Computed values

## amorphous-phase InGaZnO4, 14 non-hydroxyl O atoms (those within 4 Å of the defect) at interstitial H (charge +1; as a hydroxyl; nearest metals Ga at 2.3 Å, In at 2.7 Å, In at 2.8 Å, Ga at 2.8 Å and In at 3.0 Å)
r2SCAN results
remark: not checked against measurements; a learned potential made the glass; without the cell's charged background, about 0.2 eV higher per unit of positive charge
mean initial-state O 1s binding-energy shift (relative to the same atoms without the defect): 0.18 eV

## amorphous In-Ga-Zn oxide (In:Ga:Zn = 4:2:3), 12 O atoms (those within 4 Å of the defect) at an O vacancy (charge 0; the missing O was bonded to 1 In, 1 Ga and 1 Zn; nearest metals Ga at 1.5 Å, Zn at 1.6 Å, In at 2.1 Å, In at 3.2 Å and In at 3.4 Å)
r2SCAN results
remark: not checked against measurements; a learned potential made the glass
mean initial-state O 1s binding-energy shift (relative to the same atoms without the defect): 0.03 eV

## a-InGaO (In:Ga = 1:1), 13 non-hydroxyl O atoms (those within 4 Å of the defect) at interstitial H (charge +1; as a hydroxyl; nearest metals Ga at 2.4 Å, Ga at 2.5 Å, In at 2.5 Å, In at 2.6 Å and Ga at 3.1 Å)
r2SCAN results
remark: not checked against measurements; a learned potential made the glass; without the cell's charged background, about 0.2 eV higher per unit of positive charge
mean initial-state O 1s binding-energy shift (relative to the same atoms without the defect): 0.14 eV